PET-OMAD-S (machine-learned potential) run on AgCu8 (#139), biaxially strained by +2.4% in the (001) plane, cell otherwise fixed finished: energy relative to the unstrained cell = 12.36 meV/atom, mean in-plane stress, positive in tension = 6.495 GPa
PBEsol+DMFT run on WC-type MoP, (11-20) biaxial strain, ε = -1% finished: largest lasting moment of a d shell in the paramagnet = 0.067 μB, largest instantaneous moment of a d shell = 1.712 μB, mass enhancement of the quasiparticles = 1.091